Computed values

1. SiCN2 in Pmn21: vdW-DF3-opt1 (remark: doubtful: it includes the strain energy of another functional's geometry) ΔE_mix vs. Pnnm CN and Pnnm SiN 241.2 meV/atom